Simulation summary

According to DFT (PBEsol), CuIr₂ (P-3m1) has an elastic stiffness c13 of 160.4 GPa, an elastic stiffness c33 of 493.9 GPa, an elastic stiffness c44 of 108.7 GPa, a Drude plasma energy ħω_p averaged over directions of 7.441 eV, an in-plane Drude plasma frequency of 7.619 eV and a Drude plasma energy ħω_p along the c axis of 7.069 eV.
According to BLYP, Zr2Nb2Pd (I4/mmm) has a mean density of states in a window of roughly ±0.2 eV centred on E_F of 0.977 states/eV per atom.
According to mBJ, Ra₃SrO₄ (Cmmm) has a directionally averaged hole effective mass (harmonic mean) of 1.003 m_0.
At the SCAN+rVV10 level, YAgS₂ (P-42₁m) shows a directionally averaged hole effective mass (harmonic mean) of 0.662 m_0.